[rVV10] monoclinic palladium zirconium molybdenum selenide (PdZrMoSe6) (space group Cm, monoclinic), nanosheet, 2 layers: cleavage energy = 0.5 J/m^2